Calculated properties

[RPBE//rev-vdW-DF2] cleavage of CoCl2* into CoCl* and Cl* on CoSi(100) with Co/Si termination and 8.5 preadsorbed Cl per nm², slab cell with a surface area of 1.17 nm² (remark: the surface itself rearranges; the layer rearranges into a higher form than its reference, and a lower one may exist; an adsorbed state may be short-lived; the barrier may be too high, as the path starts above the reactants' lowest state; the products may have a lower form, or attract; only an estimate, as no saddle converged): reverse activation energy relative to the separately adsorbed products = 0.73 eV
[rev-vdW-DF2] conversion of surface-bound N2O to surface-bound N2 and one O adatom on Ir(111) with acac preadsorbed at an areal density of 3.1 nm⁻², 1.61 nm² cell, acac: acetylacetonate (remark: this method missed its lab check on clean surfaces' barriers; the layer rearranges into a lower form than its reference; the layer has a lower arrangement that the search missed; the search may have missed a lower arrangement of the layer): reverse activation energy relative to the separately adsorbed products = 1.51 eV
[RPBE//rev-vdW-DF2] the reaction SiH3Cl* → SiH2Cl* + H* on Si-terminated NiSi2(111) precovered with 5.2 CH2CHCH2 per nm², 1.15 nm² cell (remark: the surface itself rearranges; the layer has a lower arrangement that the search missed; the layer rearranges into a higher form than its reference, and a lower one may exist; the search may have missed a lower arrangement of the layer): reverse activation energy relative to the separately adsorbed products = 2.15 eV
[RPBE//rev-vdW-DF2] dissociation of adsorbed SiH3CH3 into adsorbed SiH2CH3 and H on Ni/Si-terminated NiSi(111) at a preadsorbed Si coverage of 2.6 nm⁻², slab cell with a surface area of 1.16 nm²: reverse activation energy relative to the separately adsorbed products = 1.29 eV, Ea,app (from the gas-phase reactant) = 0.73 eV, ETS(covered) − ETS(clean), both relative to the gas phase = 0.25 eV